Computed values

When Hf4FeNi (P4/mmm, no. 123) is calculated with HSE12, the bulk modulus is 140 GPa.